formula & system & method & remark & result \\
\hline
amorphous SiO$_{2}$ with a surface OH density of 4.1 nm⁻² & C atom (in a molecule with no bond to the surface; bonded to 3 C and Hf; one of 2 alike) of intact adsorbed Hf(MeCp)2Me(OMe), coverage 0.69 × 10¹⁴ cm⁻² & r²SCAN ΔSCF on r²SCAN+rVV10 geometries & not checked against measurements; one small patch, and a learned potential made the glass; the surface is metastable, as it has a lower form & core-level C 1s binding-energy shift (relative to C bonded to 3 C and Hf in gaseous Hf(MeCp)2Me(OMe)) 0.25 eV; initial-state part of the C 1s shift (relative to C bonded to 3 C and Hf in gaseous Hf(MeCp)2Me(OMe)) 0.90 eV; final-state (screening) part of the C 1s shift (relative to C bonded to 3 C and Hf in gaseous Hf(MeCp)2Me(OMe)) -0.65 eV \\
clean monoclinic HfO$_{2}$(001) slab & C atom (bonded to H, N and C; one of 2 alike) of intact adsorbed pyridine, coverage 0.95 × 10¹⁴ cm⁻² & r²SCAN ΔSCF on r²SCAN+rVV10 geometries & not checked against measurements; the surface is metastable, as it has a lower form; a bond of the surface opens & core-level C 1s binding-energy shift (relative to C bonded to H, N and C in gaseous pyridine) 0.44 eV; initial-state part of the C 1s shift (relative to C bonded to H, N and C in gaseous pyridine) 1.76 eV; final-state (screening) part of the C 1s shift (relative to C bonded to H, N and C in gaseous pyridine) -1.32 eV \\